DFT results

When polar orthorhombic (Pca21) HfO2 with Y on 6.25% of the cation sites and Mo on 3.12% of the cation sites (stress-free, one quasi-random Hf29Y2MoO64 cell, lowest unconstrained path found for polarization reversal in 32 formula units) is calculated with HSE06 on r2SCAN+rVV10 geometries, the theoretical band gap (at the transition state) is 3.7 eV.
When interstitial B in NbC (space group Fm-3m) (under 1 bar each of B2H6 and H2, if no compound forms) is calculated with PBEsol on rescaled r2SCAN geometries (remark: not checked against measurements; the defect's cell may have distorted, which slightly raises its energy), the log₁₀ solubility of B (B/host atomic ratio) at 100 °C is -35.0, the log₁₀ solubility of B (B/host atomic ratio) at 400 °C is -16.9 and the log₁₀ solubility of B (B/host atomic ratio) at 800 °C is -8.5.